Simulation summary

| crystal | case | method | remark | ²⁵Mg isotropic hyperfine coupling constant [MHz] | ²⁵Mg axial hyperfine parameter b (A∥ = a + 2b) [MHz] |
|---|---|---|---|---|---|
| B1 magnesium oxide | vacancy–Ga defect pair (V_{Mg}–Ga_{Mg}), charge 0, spin 1/2, about Cs symmetry, nucleus: Mg with 6 O at 2.01 to 2.23 Å, 2.23 Å from the atom with the most spin | r2SCAN on HSE06 geometries | HSE06, which gave the structure, may spread the hole too far; the isotropic part lacks core polarization | 4.30 | -0.61 |